DFT-LDA run on WTaTiC3 (P-6) finished: DOS near EF (about ±0.2 eV) = 0.939 states/eV per atom
r2SCAN meta-GGA run on Al5CoLa (P4/mmm), at a pressure of 3 GPa finished: DOS near EF (about ±0.2 eV) = 0.250 states/eV per atom
r2SCAN meta-GGA run on Ti2Ni3Al (P4/mmm), on the lattice of Ti2Ru3Al finished: DOS near EF (about ±0.2 eV) = 1.020 states/eV per atom
SOGGA run on Zr3IrRhNiAl3 (P-6) finished: DOS near EF (about ±0.2 eV) = 0.472 states/eV per atom
r²SCAN+SOC run on ordered Sn0.4Si0.6 (Imm2), lattice fixed to that of Ge2Si3 finished: DOS near EF (about ±0.2 eV) = 0.073 states/eV per atom
HISS run on Cu3YCa2 (P4/mmm), lattice fixed to that of Ca2YZn3 finished: DOS near EF (about ±0.2 eV) = 0.656 states/eV per atom
r2SCAN meta-GGA run on Al7Ag (Fm-3m) finished: DOS near EF (about ±0.2 eV) = 0.276 states/eV per atom
OFR2 run on SnZnRhRu (F-43m) finished: DOS near EF (about ±0.2 eV) = 0.301 states/eV per atom, ⟨vF⟩ = 7.500 10⁵ m/s
r²SCAN+SOC run on NiAu5 (P4/mmm) finished: DOS near EF (about ±0.2 eV) = 0.417 states/eV per atom
MS2 run on Ti2CoGa (F-43m) (remark: doubtful) finished: DOS near EF (about ±0.2 eV) = 0.785 states/eV per atom, ⟨vF⟩ = 1.740 10⁵ m/s, spin polarisation near the Fermi level = 95.55 %, largest local spin magnetic moment μ_spin = 1.244 Bohr magnetons
HSE06 hybrid DFT run on NbMoCu6 (P4/mmm), on the lattice of NbMoAl6 finished: DOS near EF (about ±0.2 eV) = 0.328 states/eV per atom, spin polarisation near the Fermi level = -11.71 %, largest local spin magnetic moment μ_spin = 2.648 Bohr magnetons
r²SCAN+rVV10 run on HfScO (P4/nmm) finished: DOS near EF (about ±0.2 eV) = 0.545 states/eV per atom
DFT (PBEsol) run on delta′-NbN (P63/mmc) finished: DOS near EF (about ±0.2 eV) = 0.206 states/eV per atom, ⟨vF⟩ = 4.706 10⁵ m/s
DFT (PBEsol) run on Sn3Si4C3 (R3m) finished: DOS near EF (about ±0.2 eV) = 0.207 states/eV per atom, G_VRH = 22.07 GPa, VRH Young's modulus = 61.21 GPa, elastic stiffness constant C11 = 131.1 GPa, elastic stiffness constant C12 = 44.00 GPa, elastic stiffness constant C13 = 72.18 GPa
OFR2 run on Al3La2Ge (Pmm2) (remark: doubtful) finished: DOS near EF (about ±0.2 eV) = 0.366 states/eV per atom
rev-vdW-DF2 run on Ga2Ag2CaSr (P-3m1) finished: DOS near EF (about ±0.2 eV) = 0.653 states/eV per atom